DFT results

We ran ωB97M-V//ωB97X-D3(BJ) on gaseous TiCl3(Me-amd) (name: trichloro(N,N'-dimethylacetamidinato)titanium) and found that its Ti 3d share of the extra electron's orbital in the relaxed anion is 79 %, its Cl 3p share of the extra electron's orbital in the relaxed anion is 12 %, its share of the extra electron's orbital in the relaxed anion that lies outside the free atoms' occupied shells is 8 % and its root-mean-square radius of the extra electron's orbital in the relaxed anion is 1.3 Å.